First-principles data

When a neutral oxygen-site vacancy (V_O) (site 2 of 2) in SrCaTi₂O₆ in I4̄2m (40-atom cell, from the pure elements) is calculated with GGA-PBEsol (remark: doubtful), the E_form is 5.49 eV. We ran HSE on a neutral selenium antisite on the tin site (Se_Sn) in Pb₂SnSeTe₂ in P3m1 (24-atom cell, from the pure elements) (remark: doubtful: it includes the strain energy of another functional's geometry) and found that its E_form is 2.05 eV. We ran HSE on a neutral silver-site vacancy (V_Ag) in Mg₅AgZn₂ in Fmmm (32-atom cell, from the pure elements) (remark: doubtful: it includes the strain energy of another functional's geometry) and found that its E_form is 1.06 eV. When a neutral Ge vacancy (site 4 of 4) in La2FeGe4 in Amm2 (35-atom cell, from the pure elements) is calculated with HSE (remark: doubtful: it includes the strain energy of another functional's geometry), the E_form is 1.23 eV. When a neutral scandium-site vacancy (V_Sc) (next to 3 As, 2 S and 1 Se) in Sc₄As₂SeS in P2/m (32-atom cell, from the pure elements) is calculated with HSE (remark: doubtful: it includes the strain energy of another functional's geometry), the E_form is 2.03 eV. When a neutral Se-on-Te antisite (site 4 of 4) in MgZn5Se2Te4 in P3m1 (36-atom cell, from the pure elements) is calculated with MACE-MPA-0+D3(BJ) (machine-learned potential), the E_form is -0.56 eV. When a neutral arsenic-site vacancy (V_As) in RbNaCuAs in P2₁/m (32-atom cell, from the pure elements) is calculated with MACE-MPA-0 (machine-learned potential) (remark: doubtful: it relaxed to a cell whose proportions differ from the given one's by over 8%), the E_form is 2.77 eV. We ran MACE-MPA-0 (machine-learned potential) on a neutral phosphorus-site vacancy (V_P) in KNa₂PO₃S in Cm (32-atom cell, from the pure elements) and found that its E_form is 4.76 eV. We ran PET-OMat-S (machine-learned potential) on a neutral tantalum antisite on the iron site (Ta_Fe) in Ta₆VFe in I4/mmm (32-atom cell, from the pure elements) and found that its E_form is 0.62 eV. When a neutral zirconium antisite on the platinum site (Zr_Pt) (next to 6 Al and 3 Zr) in ZrPtAl in P6̄2c (36-atom cell, from the pure elements) is calculated with r²SCAN, the E_form is 4.14 eV. When a neutral Mn vacancy in MnIr2Co in P4/mmm (32-atom cell, from the pure elements) is calculated with PET-OMat-S (machine-learned potential), the E_form is 2.44 eV. We ran DFT-LDA on a neutral sodium antisite on the silver site (Na_Ag) in NaAgIn₂Te₄ in I4̄ (32-atom cell, from the pure elements) (remark: doubtful: it includes the strain energy of another functional's geometry) and found that its E_form is -1.45 eV.